First-principles data

With HSE06, we obtain for interstitial H near the interface of SiO2 on relaxed Si0.25Ge0.75(001) (5.7 Å into the amorphous SiO2 from interface 2, bonded to 1 O at charge +1, bonded to 1 Si at charge -1, Fermi level at the VBM of Si0.25Ge0.75, against H2 molecules) (remark: one site in one model; its depth differs with its charge; not checked against measurements) a formation energy, charge state -1 of 1.92 eV.
Calculations on the aqueous cleavage of the Ga-N bond of GaCl2(H2O)-NHGa(OH)2(H2O) (a cluster model of GaN) by F⁻ (3 further explicit waters, etchant at 1 mol/L, a path on which the metal first binds the new group) with ωB97M-V/SMD//B3LYP-D4 (remark: this method missed its lab check; the metal has fewer neighbors than in many solids, so may react far more easily than its film; the metal may hold too few waters; ωB97M-V's barriers on metals are below measured ones; forms with a further bridge, which can be much lower, were left out) yield an overall free-energy barrier ΔG‡ (25 °C, largest climb from the reactants or any earlier minimum) of 54.7 kJ mol⁻¹ and a common logarithm of the transition-state theory (TST) rate per bond per second in 1 molar etchant at 25 °C of 3.2.
Calculations on the wet-etch step in which H$_3$PO$_4$ in water breaks the Si-N bond of the SiCN cluster model SiF$_3$-NHCH$_3$ (3 further explicit waters, etchant at 1 mol/L, associative path) with PBE0-D3(BJ)/SMD//B3LYP-D4 (remark: this method missed its lab check; no saddle was found, so a constrained structure stands in for it) yield a free energy of the Si–O bond-forming transition state TS1 relative to the isolated reactants at 25 °C of 28.9 kJ mol⁻¹.
Calculations on gaseous SeMe2 (name: dimethylselenium) with binary-encounter-Bethe (BEB) theory on G0W0 levels//ωB97X-D3(BJ) (remark: not checked against measurements) yield a total ionization cross section at an incident electron energy of 10 eV of 0.480 Å², a total ionization cross section at an incident electron energy of 12 eV of 1.14 Å², a total ionization cross section at an incident electron energy of 15 eV of 2.44 Å², a total ionization cross section at an incident electron energy of 20 eV of 5.07 Å², a total ionization cross section at an incident electron energy of 30 eV of 8.56 Å² and a total ionization cross section at an incident electron energy of 50 eV of 11.0 Å².